Calculated properties

clean Pt(111) surface, tetrakis(dimethylamido)hafnium adsorbed on a full inhibitor layer of ethanol (bound by EtOH → C2H5O* + ½ H2; 4.2 per nm²), less one molecule per cell,, 1.67 nm² cell
functional: r²SCAN+rVV10
nearest-neighbor distance from the molecule's Hf to inhibitor O: 2.24 angstrom
Δz of the precursor's Hf from the undisturbed layer's top heavy atom, positive above it: 1.5 angstrom
Bader charge of the adsorbate: 0.71 e

amorphous Si<sub>3</sub>N<sub>4</sub> with 4.3×10¹⁴ cm⁻² NH<sub>2</sub> and 4.3×10¹⁴ cm⁻² NH, tetrakis(dimethylamido)hafnium adsorbed on a full inhibitor layer of HCOOH (bound by HCOOH + NH2* → CHO2* + NH3; 4.3 per nm²), less one molecule per cell,, 1.16 nm² cell
functional: r²SCAN+rVV10
remark: one patch of a glass that a learned potential made; the slab has a lower form
nearest-neighbor distance from the molecule's Hf to inhibitor O: 2.38 angstrom
Δz of the precursor's Hf from the undisturbed layer's top heavy atom, positive above it: 2.0 angstrom
Bader charge of the adsorbate: 0.01 e